DFT results

the gas-phase reaction [ZnCl(OMe)]2 → 2 ZnCl(OMe) by ωB97M(2)//PBE0-D3(BJ) (remark: not checked against measurements) → dissociation enthalpy at 298 K 191.5 kJ/mol
t-zirconium dioxide, fluorine dopant on an oxygen site by DFT (r2SCAN) → distance from the F atom to its nearest neighbour, Zr (charge -1) 2.13 Å, displacement of the F atom from the lattice site (charge -1) 0.46 Å
free-standing (0001) film of 2 cation layers cut from hexagonal (P-3m1) La2O3, indexing cell: 3.9 × 3.9 × 6.1 Å, adsorbates: none by one-shot HSE06 on r2SCAN+rVV10 orbitals and geometries (remark: not checked against measurements) → surface energy (mean of both faces) 0.72 J/m2, energy relative to the bulk hexagonal (P-3m1) phase 603.4 meV per cation
CH3OH adspecies on the Si-terminated (011) surface of PtSi (cell axes b < a < c) by r2SCAN+rVV10//rev-vdW-DF2 (remark: the same calculation in rev-vdW-DF2 missed its lab check on binding energies) → harmonic free energy of adsorption at 10 Pa (200 °C) 0.19 eV, harmonic free energy of adsorption at 10 Pa (300 °C) 0.43 eV, harmonic free energy of adsorption at 10 Pa (400 °C) 0.66 eV